DFT results

DFT (r2SCAN) run on Fe3InSi2(11-20) slab (space group P6/mmm) finished: work function = 3.95 eV